Calculated properties

Calculations on orthorhombic intermetallic LaPtZn (space group Pnma) with r²SCAN yield a minimum platinum–zinc bond distance d_min of 2.70 Å and a minimum lanthanum–platinum bond distance d_min of 2.99 Å.

Calculations on tetragonal Ca3Fe2Zr2SiO12 (space group I41/acd) with r2SCAN+U yield a minimum silicon–oxygen bond distance d_min of 1.64 Å, a minimum iron–oxygen bond distance d_min of 1.88 Å, a minimum zirconium–oxygen bond distance d_min of 2.06 Å and a minimum calcium–oxygen bond distance d_min of 2.39 Å.

With r2SCAN+rVV10, we obtain for monoclinic Cs2CdO2 (cesium cadmium oxide) (space group C2/m) a minimum cadmium–oxygen bond distance d_min of 2.01 Å and a minimum cesium–oxygen bond distance d_min of 2.83 Å.

With r²SCAN, we obtain for Eu2CmTaO6 (space group P21/c) a minimum tantalum–oxygen bond distance d_min of 2.00 Å, a nearest-neighbour distance d(Cm–O) of 2.32 Å and a minimum europium–oxygen bond distance d_min of 2.45 Å.

With r²SCAN, we obtain for tetragonal intermetallic LaMgZnGa2 (space group I-4m2) a shortest Ga–Ga bond length of 2.49 Å, a minimum magnesium–gallium bond distance d_min of 2.67 Å, a minimum zinc–gallium bond distance d_min of 2.67 Å and a minimum lanthanum–gallium bond distance d_min of 3.31 Å.

Calculations on monoclinic CaAc2VO6 (calcium actinium vanadium oxide) (space group P21/c) with r2SCAN+U yield a minimum vanadium–oxygen bond distance d_min of 1.89 Å, a minimum calcium–oxygen bond distance d_min of 2.27 Å and a minimum actinium–oxygen bond distance d_min of 2.51 Å.

Calculations on Ag3Sc(AsO4)2 (space group C2/m) with r²SCAN yield a minimum arsenic–oxygen bond distance d_min of 1.68 Å, a minimum scandium–oxygen bond distance d_min of 2.10 Å and a minimum silver–oxygen bond distance d_min of 2.22 Å.

With r²SCAN, we obtain for hexagonal intermetallic ScTi5Ga3 (space group P63/mcm) a minimum titanium–gallium bond distance d_min of 2.57 Å, a shortest Sc–Sc bond length of 2.80 Å and a shortest Ti–Ti bond length of 2.80 Å.

Calculations on Cs4Y3PaS8 (space group R-3m) with r2SCAN+rVV10 yield a minimum protactinium–sulfur bond distance d_min of 2.77 Å, a minimum yttrium–sulfur bond distance d_min of 2.77 Å and a minimum cesium–sulfur bond distance d_min of 3.45 Å.

Calculations on monoclinic AcSb3S6 (space group P21/m) with r2SCAN+rVV10 yield a minimum antimony–sulfur bond distance d_min of 2.45 Å and a minimum actinium–sulfur bond distance d_min of 3.00 Å.

With r²SCAN, we obtain for hexagonal intermetallic SrAu3Zn2 (space group P6/mmm) a minimum gold–zinc bond distance d_min of 2.64 Å and a minimum strontium–zinc bond distance d_min of 3.39 Å.

With r2SCAN+rVV10, we obtain for rhombohedral ZrS2 (zirconium disulfide) (space group R-3m) a minimum zirconium–sulfur bond distance d_min of 2.57 Å.

With r²SCAN, we obtain for Sr2CaGe2N2 (space group P21/m) a minimum germanium–nitrogen bond distance d_min of 1.87 Å, a minimum calcium–nitrogen bond distance d_min of 2.35 Å, a shortest Ge–Ge bond length of 2.43 Å and a minimum strontium–nitrogen bond distance d_min of 2.49 Å.

Calculations on BaAg2Ga (space group P63/mmc) with r²SCAN yield a minimum silver–gallium bond distance d_min of 2.71 Å and a minimum barium–silver bond distance d_min of 3.39 Å.

With r2SCAN+rVV10, we obtain for orthorhombic Rb3PaSe4 (rubidium protactinium selenide) (space group Cmmm) a minimum protactinium–selenium bond distance d_min of 2.68 Å and a minimum rubidium–selenium bond distance d_min of 3.31 Å.

Calculations on Ca2GeTe4 (space group Pnma) with r2SCAN+rVV10 yield a minimum germanium–tellurium bond distance d_min of 2.57 Å and a minimum calcium–tellurium bond distance d_min of 3.11 Å.

Calculations on trigonal KNaRuF6 (potassium sodium ruthenium fluoride) (space group P-31c) with r²SCAN yield a minimum ruthenium–fluorine bond distance d_min of 1.93 Å, a minimum sodium–fluorine bond distance d_min of 2.30 Å and a minimum potassium–fluorine bond distance d_min of 2.65 Å.

Calculations on tetragonal CsRbK2OBr2 (space group I4mm) with r2SCAN+rVV10 yield a minimum potassium–oxygen bond distance d_min of 2.59 Å, a minimum rubidium–oxygen bond distance d_min of 2.67 Å, a minimum cesium–oxygen bond distance d_min of 2.75 Å and a minimum potassium–bromine bond distance d_min of 3.45 Å.

Calculations on tetragonal intermetallic V4NiRu5 (space group P4/mmm) with r²SCAN yield a minimum vanadium–ruthenium bond distance d_min of 2.48 Å and a minimum nickel–ruthenium bond distance d_min of 2.55 Å.

With r2SCAN+rVV10, we obtain for C4H3Br3N2 (space group P-1) a minimum carbon–hydrogen bond distance d_min of 1.09 Å, a minimum carbon–nitrogen bond distance d_min of 1.32 Å and a minimum carbon–bromine bond distance d_min of 1.85 Å.

Calculations on monoclinic intermetallic ZrNb2Co (space group P21/m) with r²SCAN yield a minimum niobium–cobalt bond distance d_min of 2.47 Å and a minimum zirconium–cobalt bond distance d_min of 2.64 Å.

Calculations on Eu2InSbO7 (space group Imma) with r²SCAN yield a minimum antimony–oxygen bond distance d_min of 1.97 Å, a minimum indium–oxygen bond distance d_min of 2.14 Å and a minimum europium–oxygen bond distance d_min of 2.24 Å.

Calculations on tetragonal Sr3Sb2 (tristrontium diantimonide) (space group I-42d) with r2SCAN+rVV10 yield a minimum strontium–antimony bond distance d_min of 3.24 Å.

With r²SCAN, we obtain for tetragonal intermetallic Hf3Au4Sn4 (space group I-42m) a minimum hafnium–gold bond distance d_min of 2.71 Å and a minimum gold–tin bond distance d_min of 2.74 Å.